Simulation summary

## monoclinic PdPt₃GeSi₃ (Pm)
PBEsol results
cell length a: 5.618 Å
lattice parameter b: 3.591 Å
c-axis lattice parameter: 6.017 Å
β (conventional cell): 90.12 °

## GaIn₅Te₆, nanosheet
r²SCAN results
cell length a: 4.293 Å
lattice parameter b: 11.36 Å
mean NN distance: 2.764 Å
thickness between the outermost atoms: 5.633 Å
mean interatomic distance between gallium and its 4 nearest neighbouring atoms: 2.687 Å

## hexagonal NbTa₂N₃ (P-62m)
PBEsol results
cell length a: 5.186 Å
c-axis lattice parameter: 2.892 Å
density ρ: 12.24 g/cm³
mean NN distance: 2.082 Å
minimum distance between any two atoms: 2.046 Å

## monoclinic Zn₂CdMgO₄ (Pm), Cu-on-Zn substitution (site 1 of 2), doped with 12.5% copper
PBE results
cell length a: 5.419 Å
lattice parameter b: 3.365 Å
c-axis lattice parameter: 5.877 Å
average distance from the dopant site to its 4 nearest neighbors: 2.048 Å
atomic volume change ΔΩ/Ω_0: -0.133 %

## tetragonal HZO (HfZrO₄) (P-4m2), F-on-O substitution (next to 2 Zr), doped with 6.25% fluorine
PBE results
cell length a: 3.618 Å
c-axis lattice parameter: 5.276 Å
average distance from the dopant site to its 2 nearest neighbors: 2.178 Å
atomic volume change ΔΩ/Ω_0: 0.972 %

## trigonal SnHfS₄ (P-3m1)
rev-vdW-DF2 results
cell length a: 3.648 Å
c-axis lattice parameter: 11.72 Å

## monoclinic Ga₂In₃Sb₅ (Cm)
r²SCAN results
cell length a: 14.95 Å
lattice parameter b: 4.510 Å
c-axis lattice parameter: 11.07 Å

## orthorhombic Si₂CGe (Pmn2₁)
PBEsol results
cell length a: 3.261 Å
lattice parameter b: 6.460 Å
c-axis lattice parameter: 5.567 Å
density ρ: 3.988 g/cm³
mean NN distance: 2.029 Å
minimum distance between any two atoms: 1.922 Å

## defect chalcopyrite mercury thiogallate
r²SCAN results
cell length a: 5.585 Å
c-axis lattice parameter: 10.26 Å
observed: a = 5.507, c = 10.23 Å (defect chalcopyrite, 298 K)

## PdNiSi2 (P21/m)
PBE results
cell length a: 5.419 Å
lattice parameter b: 3.412 Å
c-axis lattice parameter: 5.923 Å
β (conventional cell): 90.44 °

## VSnS4 (C2/m)
PBE+D3(BJ) results
cell length a: 12.49 Å
lattice parameter b: 3.448 Å
c-axis lattice parameter: 6.265 Å
density ρ: 4.225 g/cm³
mean NN distance: 2.407 Å
β (conventional cell): 119.8 °

## tetragonal MoReO₆ (P4/nmm)
PBE results
cell length a: 5.347 Å
c-axis lattice parameter: 7.689 Å

## monoclinic SnGeS₄ (P2/m)
PBE+D3(BJ) results
cell length a: 5.766 Å
lattice parameter b: 3.539 Å
c-axis lattice parameter: 6.150 Å
density ρ: 4.228 g/cm³
mean NN distance: 2.463 Å
β (conventional cell): 90.14 °

## CoNiSi4 (P4/mmm)
PBE results
cell length a: 3.811 Å
c-axis lattice parameter: 5.366 Å
density ρ: 4.901 g/cm³
mean NN distance: 2.321 Å
minimum distance between any two atoms: 2.317 Å

## WCr2Si6 (C222)
PBEsol results
cell length a: 4.480 Å
lattice parameter b: 7.711 Å
c-axis lattice parameter: 6.415 Å
density ρ: 6.839 g/cm³
mean NN distance: 2.467 Å
minimum distance between any two atoms: 2.438 Å

## MoSiC2 (P-4m2)
PBEsol results
cell length a: 3.119 Å
c-axis lattice parameter: 4.779 Å

## orthorhombic Pd₂GeSi (Pmc2₁)
PBE results
cell length a: 3.498 Å
lattice parameter b: 6.277 Å
c-axis lattice parameter: 5.765 Å
density ρ: 8.228 g/cm³
mean NN distance: 2.483 Å
minimum distance between any two atoms: 2.445 Å

## orthorhombic ZnCd₂SeSTe (Pmm2)
PBE results
cell length a: 4.288 Å
lattice parameter b: 4.337 Å
c-axis lattice parameter: 18.34 Å

## In4P2AsSb (R3m), Mg substituting for In (next to 3 P and 1 Sb), 1 in 16
PBE results
cell length a: 4.338 Å
c-axis lattice parameter: 43.27 Å
average distance from the dopant site to its 4 nearest neighbors: 2.645 Å
atomic volume change ΔΩ/Ω_0: -0.831 %

## orthorhombic Sn₂GeSi₅ (Cmm2), Ga-on-Si substitution (site 3 of 3), 1 of 20 replaced
PBEsol results
cell length a: 8.062 Å
lattice parameter b: 8.111 Å
c-axis lattice parameter: 5.793 Å
average distance from the dopant site to its 4 nearest neighbors: 2.506 Å
atomic volume change ΔΩ/Ω_0: 0.406 %

## orthorhombic MgRbHBr₂ (Pmmm)
PBEsol results
cell length a: 3.857 Å
lattice parameter b: 4.017 Å
c-axis lattice parameter: 7.726 Å

## trigonal Zn₃S₂Se (P3m1)
PBEsol results
cell length a: 3.854 Å
c-axis lattice parameter: 9.450 Å

## eta2-AlCu (C2/m), Ga substituting for Al (next to 3 Al and 8 Cu), 10% Ga
LDA results
cell length a: 11.87 Å
lattice parameter b: 4.011 Å
c-axis lattice parameter: 6.786 Å
average distance from the dopant site to its 11 nearest neighbors: 2.643 Å
atomic volume change ΔΩ/Ω_0: -0.013 %

## monoclinic AlGaInAs₃ (Cm)
PBE results
cell length a: 13.79 Å
lattice parameter b: 4.159 Å
c-axis lattice parameter: 5.889 Å
density ρ: 4.743 g/cm³
mean NN distance: 2.511 Å
β (conventional cell): 115.2 °